- nonpolar layered hexagonal Al0.75Sc0.25N in which the layers are held flat, magnesium substitutes for 6.25% of the cations and 2.08% of the nitrogen sites are left empty to compensate, zero external stress, random alloy modelled by one Al33Sc12Mg3N47 SQS: r2SCAN+rVV10 Q_Bader(Al), mean 2.51 e, Q_Bader(Sc), mean 1.87 e, Q_Bader(Mg), mean 1.69 e, Q_Bader(N), mean -2.35 e
- amorphous InGaZnO4 of low density (5.53 g/cm³), O atom (bonded to 4 Ga at 1.89 to 2.07 Å), defect-free, quenched sample 7: HSE06 on r2SCAN geometries (remark: such values missed their lab check; a learned potential made the glass) C_Q(¹⁷O) -2.32 MHz
- the aqueous cleavage of the Si-H bond of Si(OH)3-H by OH⁻, 3 further explicit waters, etchant at 1 mol/L, associative path: ωB97M-V/C-PCM//B3LYP-D4 (remark: this method missed its lab check) Gibbs energy ΔG of the post-reactive complex relative to the reactants at infinite separation (25 °C) -99.0 kJ mol⁻¹
- clean Si0.75Ge0.25(001)-(2×1), reaction SiH2Cl2(g) → SiHCl2* + H* (dissociative adsorption) at the two atoms of one dimer (bare Si and bare Si), surface cell area 2.41 nm²: RPBE//r2SCAN+rVV10 (remark: r2SCAN+rVV10 missed its lab check on barriers; one random arrangement of the alloy) forward reaction barrier from the adsorbed state 0.17 eV, TS energy vs. separated reactants 0.38 eV, E_a,rev 1.98 eV, overall reaction barrier, maximum energy rise from any state to a subsequent state 0.38 eV
- gaseous Al(OEt)2⁺, singlet, rearranged, cation of: diethoxoaluminium: ωB97X-D3(BJ) Hirshfeld charge on Al 0.90 e
- clean NiSi(010) slab (Miller indices referred to the Pnma cell with b shortest), Cl atom (in CH3Cl2Si; bonded to Si) of reacted SiMeCl3 (split into CH3Cl2Si (on Ni and Si) and Cl (on Si)), surface coverage 0.89 nm⁻²: r2SCAN ΔSCF on r2SCAN+rVV10 geometries (remark: not checked against measurements; the thin slab distorts; the surface is metastable, as it has a lower form; other products may be lower) core-level Cl 2p3/2 binding-energy shift (relative to Cl bonded to Si in gaseous SiMeCl3, after adding the adsorbate-free surface's work function) -2.06 eV, initial-state part of the Cl 2p3/2 shift (relative to Cl bonded to Si in gaseous SiMeCl3, after adding the adsorbate-free surface's work function) 0.08 eV, final-state (screening) part of the Cl 2p3/2 shift (relative to Cl bonded to Si in gaseous SiMeCl3, after adding the adsorbate-free surface's work function) -2.14 eV
- *MoCl5 → *MoCl4 + *Cl on Mo(110) predosed with boron to 23.2 atoms nm⁻², 1.12 nm² surface supercell: harmonic transition-state theory on r2SCAN+rVV10//rev-vdW-DF2 (remark: the same calculation in rev-vdW-DF2 missed its lab check on clean surfaces' barriers; an adsorbed state may be short-lived; the saddle is mainly another motion than the bond's breaking; further bonds break past the saddle) log10 of the reverse rate constant in s⁻¹ at 300 °C, per site at unit coverages -16.5
- a-In-Ga-O (cation ratio In:Ga = 1:1), H atom (neighbours Ga at 1.68 Å (which has 4 O), In at 1.92 Å (5 O); nearest O at 2.63 and 2.65 Å) at an O vacancy holding one H (charge +1; as H on metal; the missing O was bonded to 1 In and 3 Ga; nearest metals Ga at 1.8 Å, In at 2.0 Å, Ga at 2.5 Å, Ga at 2.7 Å and Ga at 3.0 Å): DFT (r2SCAN) (remark: such values missed their lab check, which had only other elements; a learned potential made the glass) ²H NMR quadrupolar coupling parameter C_Q 0.080 MHz, quadrupole asymmetry parameter η 0.03
- gaseous Hf(iPr)(NMe2)3: PBE0-D3(BJ) interatomic distance between the central hafnium atom and the carbon atom of the ligand 2.251 angstrom, interatomic distance between the central hafnium atom and the nitrogen atom of the ligand 2.024 angstrom, partial charge on the central Hf from IAO population analysis 1.35 e, atoms-in-molecules (AIM) charge of the central Hf atom 2.37 e
- wurtzite-type Al0.67Sc0.33N with lutetium substituted on 8.33% of the cation sites, zero external stress, random alloy modelled by one Al28Sc16Lu4N48 SQS, no domain walls: DFT (LDA) (remark: not checked against measurements) e33 piezoelectric coefficient 3.04 C/m², e31 piezoelectric coefficient -0.83 C/m², e15 piezoelectric coefficient -0.24 C/m², e31,f piezoelectric coefficient of a substrate-clamped film -3.43 C/m²
- beta-Si3N4 (P6_3/m, No. 176), Si-site P, charge -2, spin 1/2, about C1 symmetry, nucleus: N with 2 Si at 1.64 Å, 2.45 Å from the atom with the most spin: PBEsol on HSE06 geometries (remark: this charge is never the stable one) ¹⁴N Fermi contact hyperfine constant 32.8 MHz, dipolar hyperfine coupling T of ¹⁴N (A∥ = A_iso + 2T) 4.23 MHz, ¹⁴N quadrupole coupling constant e²qQ/h -1.40 MHz, ∫(ρ↑ − ρ↓) dV over the atom's Voronoi cell 0.102 electrons
- gas-phase dissociative electron attachment e⁻ + AsEt3 → AsEt2 + C2H5⁻: CCSD(T)//ωB97X-D3(BJ) (remark: not checked against measurements) reaction threshold energy from thermochemistry at 0 K 2.89 eV
- bare Cu(100), etch step HF(g) → F (on 2 Cu) + H (on 2 Cu) (HF breaking its H-F bond), 1.01 nm² cell: transition-state theory on r2SCAN+rVV10 (remark: not checked against measurements) common logarithm of the reaction frequency per free site in s⁻¹ at 25 °C, gas supplied at 1 Torr 1.9, common logarithm of the reaction frequency per free site in s⁻¹ at 250 °C, gas supplied at 1 Torr 2.5, common logarithm of the reaction frequency per free site in s⁻¹ at 600 °C, gas supplied at 1 Torr 2.9, log10 of the kinetic constant in s⁻¹ for the adsorbed molecule passing over the barrier at 25 °C 6.4, log10 of the kinetic constant in s⁻¹ for the adsorbed molecule passing over the barrier at 250 °C 8.5, log10 of the kinetic constant in s⁻¹ for the adsorbed molecule passing over the barrier at 600 °C 9.7
- the gas-phase dissociative electron attachment e⁻ + O2CH → HCO + O⁻, parent molecule: the neutral radical of the formato ligand: CCSD(T)//ωB97X-D3(BJ) (remark: not checked against measurements) reaction threshold energy from thermochemistry at 0 K 2.73 eV
- 5-layer stack of WSe2 in AbA BcB CaC AcA CbC stacking, anion positions in capital letters, lowest atomic plane first: DFT (LDA) (remark: not checked against measurements; the LDA lacks long-range dispersion) interlayer binding energy per interface 12.69 meV/Å²
- cubic InP (F-43m, No. 216), intrinsic stacking fault (ISF) on (111), in-plane biaxial strain of +2% (positive = tensile), periodic array with 47 Å spacing: HSE06 on r2SCAN geometries (remark: not checked against measurements) calculated band gap of the perfect crystal 1.043 eV